r2SCAN+rVV10 run on clean CoSi2(111) (Si-Co-Si trilayer at the surface) after uptake of 8.2 O/nm², reaction O(g) → O(surface), 1.10 nm² surface cell (remark: not checked against measurements; a rebuilt layer, which a real surface needn't reach) finished: average reaction energy from zero to this coverage = -6.71 eV
rev-vdW-DF2//r2SCAN+rVV10 run on Ge(110):H, one H on each top Ge atom, after substituting Br for 0.7 H per nm², reaction H(surface) + 1/2 Br2(g) → Br(surface) + 1/2 H2(g), 1.36 nm² surface cell (remark: r2SCAN+rVV10 missed its lab check on metals) finished: average reaction energy from zero to this coverage = -1.37 eV
HSE06//r2SCAN+rVV10 run on OH-terminated Si(111) (one OH per top Si) with 7.8 OH per nm² replaced by F, reaction OH(surface) + HF(g) → F(surface) + H2O(g), 1.15 nm² surface cell (remark: r2SCAN+rVV10 missed its lab check on metals) finished: average reaction energy from zero to this coverage = -0.31 eV, average reaction energy from 5.2 per nm² to this coverage = -0.28 eV
RPBE//r2SCAN+rVV10 run on initially bare (100) surface of MgO after replacing 5.7 O per nm² with 2 Br each, reaction O(surface) + 2 HBr(g) → 2 Br(surface) + H2O(g), 1.41 nm² surface cell (remark: not checked against measurements; a rebuilt layer, which a real surface needn't reach) finished: average reaction energy from 2.8 per nm² to this coverage = -0.34 eV
RPBE//r2SCAN+rVV10 run on initially clean Rh(111) after adsorption of 5.4 F atoms per nm², reaction HF(g) → F(surface) + 1/2 H2(g), 0.75 nm² surface cell (remark: r2SCAN+rVV10 missed its lab check; r2SCAN+rVV10's magnetism here may be an artefact) finished: average reaction energy from zero to this coverage = 0.53 eV
r2SCAN+rVV10 run on initially clean Mo(211) after adsorption of 1.0 Br atoms per nm², reaction Br(g) → Br(surface), 0.97 nm² surface cell (remark: this method missed its lab check; r2SCAN+rVV10's magnetism here may be an artefact) finished: average reaction energy from zero to this coverage = -4.42 eV
rev-vdW-DF2//r2SCAN+rVV10 run on initially clean Ag(111) after adsorption of 1.2 N atoms per nm², reaction N(g) → N(surface), 0.86 nm² surface cell (remark: r2SCAN+rVV10 missed its lab check) finished: average reaction energy from zero to this coverage = -2.28 eV
r2SCAN+rVV10 run on β-Si3N4(10-10) with 4.5 NH2 and 4.5 NH per nm², after replacing 0.8 NH2 per nm² by Br, reaction NH2(surface) + HBr(g) → Br(surface) + NH3(g), 1.32 nm² cell (remark: not checked against measurements) finished: average reaction energy from zero to this coverage = -0.24 eV
RPBE//r2SCAN+rVV10 run on hexagonal La2O3(0001), clean at the outset, after O→Cl exchange of 5.8 O per nm² with 2 Cl per O removed, reaction O(surface) + Cl2(g) → 2 Cl(surface) + 1/2 O2(g), 1.20 nm² surface cell (remark: not checked against measurements; a rebuilt layer, which a real surface needn't reach) finished: average reaction energy from zero to this coverage = -1.86 eV
rev-vdW-DF2//r2SCAN+rVV10 run on initially bare InP(110), after adsorbing 10.9 Br per nm², reaction HBr(g) → Br(surface) + 1/2 H2(g), 1.47 nm² cell (remark: r2SCAN+rVV10 missed its lab check on metals; a rebuilt layer, which a real surface needn't reach) finished: average reaction energy from zero to this coverage = -0.86 eV
RPBE//r2SCAN+rVV10 run on initially bare Ru(10-10), after adsorbing 1.1 H per nm², reaction H(g) → H(surface), 0.92 nm² cell (remark: r2SCAN+rVV10 missed its lab check; r2SCAN+rVV10's magnetism here may be an artefact) finished: average reaction energy from zero to this coverage = -2.71 eV
r2SCAN+rVV10 run on reconstructed clean C54-TiSi2(001) after adsorption of 23.0 O per nm², reaction H2O(g) → O(surface) + H2(g), 1.57 nm² surface cell (remark: not checked against measurements; a rebuilt layer, which a real surface needn't reach) finished: average reaction energy from zero to this coverage = -1.88 eV
rev-vdW-DF2//r2SCAN+rVV10 run on initially clean W(110) after adsorption of 4.7 N atoms per nm², reaction N(g) → N(surface), 0.85 nm² surface cell (remark: r2SCAN+rVV10 missed its lab check) finished: average reaction energy from zero to this coverage = -7.14 eV
r2SCAN+rVV10 run on initially clean Ir(111) after adsorption of 3.9 O atoms per nm², reaction O(g) → O(surface), 0.76 nm² surface cell (remark: this method missed its lab check) finished: average reaction energy from zero to this coverage = -4.76 eV
r2SCAN+rVV10 run on initially clean Nb(110) after adsorption of 1.1 N atoms per nm², reaction 1/2 N2(g) → N(surface), 0.92 nm² surface cell (remark: this method missed its lab check) finished: average reaction energy from zero to this coverage = -3.19 eV
RPBE//r2SCAN+rVV10 run on Cl-adsorbed In0.5Ga0.5As(110) (θ = 12.3 Cl/nm², initially adsorbate-free surface), reaction HCl(g) → Cl(surface) + 1/2 H2(g), 1.46 nm² surface cell (remark: r2SCAN+rVV10 missed its lab check on metals; a rebuilt layer, which a real surface needn't reach; the alloy is an ordered stand-in) finished: average reaction energy from zero to this coverage = -0.39 eV
r2SCAN+rVV10 run on initially bare GaAs(110), after adsorbing 13.3 Cl per nm², reaction HCl(g) → Cl(surface) + 1/2 H2(g), 1.35 nm² cell (remark: this method missed its lab check on metals; a rebuilt layer, which a real surface needn't reach) finished: average reaction energy from zero to this coverage = -0.70 eV
RPA@PBEsol//r2SCAN+rVV10 run on previously adsorbate-free (111) face of Cu2O loaded with 9.7 HCl per square nanometer, reaction HCl(g) → HCl(surface, split or whole), 1.24 nm² surface cell (remark: not checked against measurements; a rebuilt layer, which a real surface needn't reach) finished: average reaction energy from zero to this coverage = -1.29 eV
r2SCAN+rVV10 run on initially bare HfN(100), after adsorbing 9.8 F per nm², reaction 1/2 F2(g) → F(surface), 0.81 nm² cell (remark: not checked against measurements; a rebuilt layer, which a real surface needn't reach; r2SCAN+rVV10's magnetism here may be an artefact) finished: average reaction energy from zero to this coverage = -5.28 eV, average reaction energy from 7.4 per nm² to this coverage = -5.10 eV
rev-vdW-DF2//r2SCAN+rVV10 run on clean (100) surface of cubic TaN after uptake of 15.6 O atoms/nm², reaction O(g) → O(surface), 0.77 nm² surface cell (remark: not checked against measurements; a rebuilt layer, which a real surface needn't reach; r2SCAN+rVV10's magnetism here may be an artefact; the slab may be too thin; the starting surface has a lower form) finished: average reaction energy from zero to this coverage = -7.15 eV